Formula  Space group  System  Theory  Remark  Result
SnReSe4  P-3m1  at 2 GPa  rev-vdW-DF2  -  cell length a 3.672 Å; unit-cell edge length c 11.40 Å; density 7.743 g/cm3; mean nearest-neighbour (NN) spacing 2.621 Å; d_min(Sn–first shell) 2.690 Å; distance from Sn to its farthest first-shell neighbor 2.690 Å
hexagonal Gd2Au2GaP  P-6m2, hexagonal  -  SevenNet-0 (machine-learned potential)  -  lowest ω_opt(Γ) (< 0 if imaginary) -37.13 1/cm
BiSbSe3  -  sheet, +4.8% biaxial strain in its plane  HSE03  -  calculated Eg 0.60 eV
monoclinic InAg7O4  P2/m, monoclinic  -  DFT-PBEsol  -  E_f -0.12 eV atom⁻¹
triclinic Zn4S2SeTe  P1, triclinic  P1 chemical order, 54% hetero-pairs  Stillinger-Weber (force field)  -  energy relative to the ordered Cm structure -0.175 meV/atom
orthorhombic NbTiSi2  Cmmm, orthorhombic  -  DFT-PBE  -  E_f -0.43 eV atom⁻¹
monoclinic YGaO3  C2/m, monoclinic  -  MACE-MPA-0+D3(BJ) (machine-learned potential)  -  E_f -2.93 eV atom⁻¹
TiSiO4  P-6m2  -  DFT-PBE  without LO-TO splitting  highest phonon wavenumber at q = 0 (without LO–TO splitting) 1165 1/cm
Bi4S3Te3  -  sheet, +1.6% biaxial strain in its plane  PBE+D3(BJ)  -  electron effective mass m* 0.13 m₀
monoclinic nickel(II) tungstate (NiWO4)  P2/c, monoclinic  +2% uniaxial strain parallel to [100]  DFT-PBEsol  not the ground state  lowest ω_opt(Γ) (< 0 if imaginary) 96.88 1/cm
monoclinic In2SiGeO7  Cm, monoclinic  -1.6% uniaxial strain parallel to [001]  DFT-PBE  doubtful  reciprocal of the direction-averaged inverse hole effective mass 2.187 m₀
GeSnSeTe  P-6m2  -  DFT (LDA)  -  calculated lowest direct bandgap 0.565 eV